First-principles data

| compound | space group | case | method | remark | result |
|---|---|---|---|---|---|
| product complex of the gas-phase reaction Si(CH3)2(N(CH3)2)2 + Si(NH2)4 → Si(CH3)2(NH2)(N(CH3)2) + Si(NH2)3(N(CH3)2) | - | singlet; second reactant: a molecular model of an amino group; surface modeled: silicon nitride | PW6B95-D3(BJ)//ωB97X-D3(BJ) | not checked against measurements | ΔH_298 with respect to the isolated reactants -24.2 kJ mol⁻¹ |
| Al3Sc | Pm-3m, No. 221 | vacancy-assisted sodium migration, occupying the Al lattice site, associated with a missing Al atom | optB86b-vdW on r2SCAN geometries | not checked against measurements; activation energies built on it missed their lab check | barrier to long-range 3D migration 0.96 eV; maximum saddle-point energy of the dopant-moving jumps, with the lowest dopant–vacancy pair as zero 0.25 eV |
| In2O3 with an amorphous structure | - | O atom (bonded to 3 In at 2.06 to 2.12 Å), quenched structure 4, no defects | LAK on r2SCAN geometries | such values missed their lab check; a learned potential made the glass | ¹⁷O quadrupolar coupling constant C_Q 4.33 MHz |
| antimony adatom on a free-standing trigonal-prismatic (2H) MoTe2 monolayer | - | - | dielectric-dependent range-separated hybrid r2SCAN | - | lowest-energy charge state for a mid-gap Fermi level 0.00 e; stable charge state, max. 1 e; most negative stable charge state -1 e |
| CH3NH2(ads) → CH3NH(ads) + H(ads) on Ni-terminated δ-Ni2Si(100) (axes b < a < c) | - | - | rev-vdW-DF2 | not checked against measurements | reaction energy at infinite separation of the adsorbed species 0.18 eV |
| adsorbed indium cluster of 5 atoms on single-layer WSe2 | - | minimum-energy surface-parallel geometry | r2SCAN+rVV10 | - | shortest In-In internuclear distance in the cluster 2.91 angstrom; shortest adsorbate–Se(surface) distance 2.97 angstrom; total Bader charge of the cluster 0.67 e; sum of the Hirshfeld spin moments of the cluster atoms 0.4 Bohr magnetons; E_adh, frozen free-cluster reference (positive = bound) 1.81 eV |
| InMe3 adsorbed on hydroxylated monoclinic HfO2(001), with 7.6 bridging OH per nm² | - | non-dissociative adsorption, θ = 0.95 nm⁻² | rev-vdW-DF2//r2SCAN+rVV10 | not checked against measurements | adsorption energy, defined as E(adsorbate/surface) − E(surface) − E(free adsorbate) -0.90 eV |
| GaN | P63mc, No. 186 | interstitial Na at the I2 stacking fault on (0001), q = +1 | r2SCAN meta-GGA | not checked against measurements | minimum segregation energy over sites in the planar fault, for the side of the polar fault on which the defect has the lower energy, negative if bound to the fault 0.958 eV; dopant segregation energy at the most favorable site near the fault, taken from the side of the polar fault with the lower dopant energy, negative values meaning segregation is favored 0.008 eV |
| β-Si3N4 | P63/m, No. 176 | arsenic on the silicon site (AsSi), total magnetic moment 1 μB for q = 0 and 0 μB for q = -1, metastable configuration at q = -1 | HISS | one charge is never the lowest (negative U); such values missed their lab check | vertical transition energy for radiative electron capture, initial charge state 0 1.19 eV; vertical photoionisation energy for electron release from charge state -1 4.18 eV; classical (Franck-Condon) emission energy for radiative hole capture at charge -1 2.44 eV; vertical photoionisation energy for hole release from charge state 0 5.44 eV |
| low-density a-InGaZnO4 model with ρ = 4.75 g·cm⁻³ | - | O atom (bonded to 4 Zn; 3.39 Å from the defect) at an O vacancy (charge 0; the missing O was bonded to 1 In and 3 Zn; nearest metals Zn at 1.6 Å, In at 1.6 Å, Zn at 2.3 Å, Zn at 3.0 Å and Zn at 3.1 Å) | r2SCAN meta-GGA | such values missed their lab check; a learned potential made the glass; includes a lasting rearrangement of the glass | ¹⁷O quadrupolar coupling constant C_Q -2.23 MHz; electric-field-gradient (EFG) asymmetry η 0.85 |
| SiClF3 adsorbed on Si-terminated ZrSi2(021) (axes c < a < b) | - | - | detailed balance with unit sticking on rev-vdW-DF2 | this method missed its lab check on binding energies | common logarithm of the desorption rate coefficient k_des in s⁻¹ at 200 °C 13.6; common logarithm of the desorption rate coefficient k_des in s⁻¹ at 300 °C 13.8; common logarithm of the desorption rate coefficient k_des in s⁻¹ at 400 °C 14.0 |
| α-cristobalite SiO2(101) surface with 4.9 single silanol groups per nm² | - | band of the O-H stretch of OH bonded to Si (3 modes per cell) at the reacting site before the step O-H* + Si(nPr)(OMe)3 → O-Si(nPr)(OMe)2* + MeOH, 1.6 nm² supercell | rev-vdW-DF2 | such values missed their lab check in r2SCAN+rVV10 | intensity-weighted centroid of the harmonic frequencies 3622 cm-1 |
| MoO2* → MoO* + O* on Mo(321) | - | - | rev-vdW-DF2 | this method missed its lab check | intrinsic activation energy of the surface step, from the adsorbed reactant 0.96 eV |
| Si at a (10-11)[1-210] STGB in hcp Ru | - | substitutional at Ru site, 2.53 solute atoms/nm² | LAK + Landauer transport | the same calculation in r2SCAN missed its lab check on pure metals' clean boundaries; may not be converged | excess specific resistance relative to the clean boundary 0.254 fΩ m²; specific resistance 0.541 fΩ m²; mean electron reflection probability 46.8 %; Landauer conductance per unit area 0.8651 ×10¹⁵ S/m² |
| aqueous conversion of [MnCl4(H2O)2]⁻ (octahedral, quintet) to [MnCl4(H2O)]⁻ (square pyramidal, quintet) | - | reaction balanced with liquid water | r2SCAN-D4/SMD//B3LYP-D4 with no outer waters | not checked against measurements | standard-state Gibbs free energy change (25 °C) -2.9 kJ mol⁻¹ |
| the reaction NH2* → NH* + H* on Rh(211) | - | - | optB88-vdW//rev-vdW-DF2 | not checked against measurements | reaction energy at infinite separation of the adsorbed species 0.25 eV |